According to PBE+D3(BJ), a neutral In interstitial in GaIn3N4 (space group P-43m) (32-atom cell) has a calculated widest gap near the Fermi level of 0.362 eV and a calculated gap between filled and empty levels of 0.000 eV. According to PET-OMat-S (machine-learned potential), Zn2Cd3SSe2Te2 (space group Cm) has a shear modulus (Hill average) of 18.03 GPa, a Young's modulus (Hill average) of 47.67 GPa, a highest zone-centre vibration of the computed cell of 268.5 cm⁻¹, an energy of mixing from Zn5SSe2Te2 and Cd5SSe2Te2 in the Cm structure of 12.66 meV/atom, a Poisson's ratio (Hill average) of 0.322 and a longitudinal speed of sound in a polycrystal of 3.605 km/s. According to rev-vdW-DF2, a lithium dopant on a germanium site (Li_Ge) in GeS4Sb2 (space group No. 160) (1 out of 4) has a substitution energy of -1.31 eV. At the PBE+D3(BJ) level, a sheet of δ-GaSe (space group P63mc) (2 layers) shows an electron effective mass of 0.14 electron masses.